Computed values

Compound & Symmetry & System & Method & Result \\
\hline
HfTi2Al2 & P4/mbm & (100) facet, thickness t = 7.4 Å & r²SCAN & work function 3.9 eV \\
LuMoO4Cl & P-1 & (010) facet, thickness t = 11.9 Å & r2SCAN+SOC & surface energy 0.5 J/m2 \\